First-principles data

| crystal | symmetry | system | method | remark | result |
|---|---|---|---|---|---|
| full-Heusler SnVCo₂ | - | pair: Sn V | a learned potential | - | minimum energy cost of exchanging two atoms (MLIP) 1.28 eV; ΔE of the lowest-energy competing ordering in a small cell (machine-learning potential) 24 meV/atom |
| orthorhombic ThBe₂Se₄ | C222 | - | rev-vdW-DF2 | - | density 6.12 g/cc |
| rhombohedral Ni₂CsS₄ | R-3m | (0001) slab | DFT (PBE) | - | specific surface energy 0.18 J m-2 |
| delafossite CuTaN2 | R-3m | - | r²SCAN+rVV10 | - | magnetization M 0.00 μB per atom |
| WS₂ with 10^20.38 niobium dopant atoms per cubic centimetre, synthesized at 1100 °C with the anion share set to 0.75 | - | - | r²SCAN | in holes, at the solubility limit | log₁₀(doping limit/cm⁻³) 20.84 |
| trigonal TiNa₂TeO₆ | P-31c | - | hybrid DFT (HSE06) | - | theoretical band gap 4.05 eV |
| tetragonal Zn₂Au₂Th | I4/mmm | - | DFT (PBE) | - | magnetization M 0.00 μB per atom |
| MgO: MgO with 1 C and 2 O added, and 2 Mg removed, in charge state −2, structure 45e8af | - | - | DFT (r2SCAN) | - | energy relative to the starting structure -3.45 eV |